First-principles data

At the LAK level, Na3Cu4S4 (space group Pbam) (relaxed using the r2SCAN functional, c the shortest axis and b the longest) shows a ⟨v_F⟩ of 3.52 ×10⁵ m/s.
At the LAK level, Li2AgIn (space group F-43m) (r2SCAN lattice parameters and atomic positions) shows a ⟨v_F⟩ of 11.7 ×10⁵ m/s.
According to DFT (PBEsol), nickel subsulphide (space group R32) (r2SCAN lattice parameters and atomic positions) has a ⟨v_F⟩ of 3.69 ×10⁵ m/s.
At the r2SCAN meta-GGA level, Ag5Pb2O6 (space group P-31m) (r2SCAN lattice parameters and atomic positions) shows a ⟨v_F⟩ of 5.96 ×10⁵ m/s.
At the r2SCAN + SOC level, diyttrium tricarbide (space group I-43d) (r2SCAN lattice parameters and atomic positions) shows a ⟨v_F⟩ of 2.08 ×10⁵ m/s.
According to LAK, La5Ru2 (space group C2/c) (r2SCAN-optimized geometry with lattice parameters b < c < a) has a ⟨v_F⟩ of 2.30 ×10⁵ m/s.
According to DFT (PBEsol), zirconium dodecaboride (space group Fm-3m) (r2SCAN lattice parameters and atomic positions) has a ⟨v_F⟩ of 11.2 ×10⁵ m/s.
According to LAK, TiPdSi (space group Pnma) (r2SCAN structure, axes b < a < c) has a ⟨v_F⟩ of 2.48 ×10⁵ m/s.